DFT results

dried amorphous SiO2, with strained, exposed Si and 1.4 free OH per nm², Mo(CO)6 adsorbed, 1.45 nm² cell, gas at 10 Pa by transition-state theory on ωB97M-V//r2SCAN+rVV10 (remark: not checked against measurements; one patch of a glass that a learned potential made; the slab has a lower form) -> log10(θ) at adsorption-desorption equilibrium for the intact molecule, 250 °C, reactions ignored -7.3
bare Ru(0001), reaction Br* + H* → HBr (ligand's removal by adsorbed hydrogen; following HBr → Br* + H*), 1.01 nm² cell by r2SCAN+rVV10 -> ZPVE correction to the activation barrier -0.04 eV, change in the reaction energy on including ZPE, with the products fully separated -0.03 eV
gaseous AsH2(OSiMe3)⁻, doublet, anion of: (trimethylsiloxy)arsine by ωB97X-D3(BJ) -> ZPE correction 3.483 eV
layered hexagonal AlN doped with 8.33 cat% In, held flat, clamped to the wurtzite phase's (0001) plane at -2% biaxial strain, one quasi-random Al44In4N48 cell by HSE06 on r2SCAN+rVV10 geometries (remark: not checked against measurements) -> E_VBM − E_VBM(wurtzite film), aligned at the anions 1.28 eV, conduction-band edge referenced to that of the wurtzite film, with anion-site alignment 0.61 eV